First-principles data

Calculations on Ag2CdSiSe4 [I-42m] (+1% uniaxial strain along [001], other dimensions held) with r2SCAN yield an energy relative to the unstrained cell of 0.544 meV/atom and a uniaxial stress, positive in tension of 0.675 GPa.
With PET-OMAD-S (machine-learned potential), we obtain for MoP [P-6m2] (+1.2% shear strain between [11-20] and [0001]) an energy relative to the unstrained cell of 0.987 meV/atom and a shear stress of 1.905 GPa.